Computed values

surface reaction NH3* → NH2* + H* over Ru(0001) in the presence of 1.9 adsorbed acac groups per nm², 1.59 nm² cell, acac: acetylacetonate by optB88-vdW//rev-vdW-DF2 (remark: the same calculation in rev-vdW-DF2 missed its lab check on clean surfaces' barriers; the barrier may be too high, as the path starts above the reactants' lowest state) → activation barrier relative to the adsorbed reactant 1.79 eV, E_TS − E(separately adsorbed products) 1.46 eV